Computed values

Compound  Space group  Case  Theory  Remark  Result  measured
MnBa2Se4  Fmmm  -  r²SCAN  not the ground state  a-axis length 7.014 Å; unit-cell edge length b 7.018 Å; c 16.21 Å; mass density 5.372 g/cm^3; average nearest-neighbour interatomic distance 2.726 Å; minimum first-shell distance around Mn 2.481 Å  -
VTiMnO4  Cm  under biaxial strain of -0.8% in the (010) plane  GGA-PBEsol  -  a-axis length 10.28 Å; unit-cell edge length b 2.945 Å; c 5.273 Å; mass density 5.114 g/cm^3; average nearest-neighbour interatomic distance 1.976 Å; minimum first-shell distance around O 1.966 Å  -
CmO2  Fm-3m  under biaxial strain of -1.5% in the (111) plane  GGA-PBEsol  -  a-axis length 5.333 Å; mass density 12.23 g/cm^3; average nearest-neighbour interatomic distance 2.295 Å; shortest bond length from curium to its first coordination sphere 2.295 Å; longest Cm bond length in the first coordination shell 2.353 Å; lattice strain perpendicular to the (111) planes 1.903 %  -
Ga2Co4MnV  R-3m  under biaxial strain of -1.5% in the (0001) plane  r²SCAN  -  a-axis length 3.976 Å; c 40.23 Å; mass density 8.702 g/cm^3; average nearest-neighbour interatomic distance 2.424 Å; minimum first-shell distance around V 2.410 Å; longest V bond length in the first coordination shell 2.534 Å  -
Sn3As4  P-43m  pressure: 2 GPa  r²SCAN  -  a-axis length 5.733 Å; mass density 5.781 g/cm^3; average nearest-neighbour interatomic distance 2.630 Å  -
ordered Mg0.5Cd0.25Zn0.25Te  Cm  -  r²SCAN  -  a-axis length 15.00 Å; unit-cell edge length b 4.514 Å; c 7.849 Å; mass density 4.675 g/cm^3; average nearest-neighbour interatomic distance 2.728 Å; β (conventional cell) 99.90 °  -
ordered CsTe0.75Se0.25  Pm  -  r²SCAN  -  a-axis length 6.192 Å; unit-cell edge length b 4.984 Å; c 11.55 Å; mass density 4.628 g/cm^3; average nearest-neighbour interatomic distance 3.251 Å; β (conventional cell) 90.80 °  -
Ag8CuSn3  P3m1  -  r2SCAN+D3(BJ)  -  a-axis length 3.032 Å; c 28.48 Å; mass density 9.395 g/cm^3; average nearest-neighbour interatomic distance 2.842 Å; minimum first-shell distance around Cu 2.629 Å; longest Cu bond length in the first coordination shell 2.636 Å  -
TiIn2Se3  P21/m  -  r2SCAN+rVV10  -  a-axis length 7.752 Å; unit-cell edge length b 3.737 Å; c 10.30 Å; mass density 5.772 g/cm^3; average nearest-neighbour interatomic distance 2.692 Å; β (conventional cell) 97.42 °  -
Al3Pd4La  C2/m  under biaxial strain of +1% in the (0001) plane  r²SCAN  -  a-axis length 7.501 Å; unit-cell edge length b 4.331 Å; c 9.151 Å; mass density 7.497 g/cm^3; average nearest-neighbour interatomic distance 2.623 Å; minimum first-shell distance around La 3.161 Å  -
Mn2B  I4/mcm  at 4 GPa  r²SCAN  -  a-axis length 5.004 Å; c 4.055 Å; mass density 7.896 g/cm^3; average nearest-neighbour interatomic distance 2.102 Å; minimum first-shell distance around B 2.028 Å; longest B bond length in the first coordination shell 2.139 Å  Mn2B (CuAl2 type (C16), I4/mcm) at ambient pressure: a = 5.15, c = 4.21 Å; Mn2B (tetragonal, I4/mcm) at ambient pressure: density 7.18 g/cm³ (theoretical density)
Y6AsP4Bi  C2/m  +1.6% uniaxial strain along [001]  r²SCAN  -  a-axis length 7.103 Å; unit-cell edge length b 12.31 Å; c 7.233 Å; mass density 5.258 g/cm^3; average nearest-neighbour interatomic distance 2.837 Å; minimum first-shell distance around Y 2.795 Å  -